formula	symmetry	system	theory	remark	result	experiment
monoclinic TcHgF6	C2/m, #12	+3.38% [001]/[010] shear strain	rev-vdW-DF2	doubtful: the average over energy may be far from the value at the Fermi level itself, and can even change the other way	electronic density of states near the Fermi level (within about 0.2 eV) 1.433 states/eV per atom	-
rhombohedral NiFe	R-3m, #166	-	rMS-RPBEl	-	electronic density of states near the Fermi level (within about 0.2 eV) 0.904 states/eV per atom; mean Fermi velocity ⟨vF⟩ 3.635 10⁵ m/s; spin polarisation in the vicinity of the Fermi level -66.21 %; maximum local spin moment 2.708 μ_B	Fe0.5Ni0.5 (alloy, Fm-3m): ordered moment = 2.54 μB (single crystal, for Fe, 300 K, disordered, neutron scattering)
rhombohedral Co2Fe2Mn3	R3m, #160	-	HSE06	-	electronic density of states near the Fermi level (within about 0.2 eV) 0.832 states/eV per atom	-
V3AlN	Cmcm	on the lattice of V3GaN	PBEsol	-	electronic density of states near the Fermi level (within about 0.2 eV) 0.830 states/eV per atom	-
orthorhombic ordered SrNiSi0.5Ge2.5	Amm2, #38	-	BLYP	-	electronic density of states near the Fermi level (within about 0.2 eV) 0.370 states/eV per atom	-
RuNiAl	P3m1	-	MS-B86bl	-	electronic density of states near the Fermi level (within about 0.2 eV) 0.907 states/eV per atom; spin polarisation in the vicinity of the Fermi level -27.02 %; maximum local spin moment 0.598 μ_B	-
In4GeTe3	I4/mmm	-	HSE06	-	electronic density of states near the Fermi level (within about 0.2 eV) 0.265 states/eV per atom	-
LuCuO3	R-3c	on the lattice of LaCuO3	PBEsol	-	electronic density of states near the Fermi level (within about 0.2 eV) 0.288 states/eV per atom	-